{"compound": "an O vacancy near the interface of Al2O3 on GaN(0001)", "system": "3.6 Å into the amorphous Al2O3 from interface 1, the Ga face, (0001), of GaN against Al2O3, at a site bonded to 3 Al", "method": "r2SCAN", "remark": "one site in one model; a metastable level in HSE06; a lower structure may be missing; the same calculation in HSE06 missed its lab check", "+2/+1 trap level above the GaN valence band edge [eV]": 2.02}
{"compound": "near-interface N dangling bond back-bonded to three Ga atoms in SiO2/GaN(1-100)", "system": "in the GaN, 0.9 Å away from interface 2", "method": "HISS", "remark": "one site in one model; the same calculation in HSE06 failed its lab check on Si and SiC", "0/-1 trap level above the GaN valence band edge [eV]": 1.96}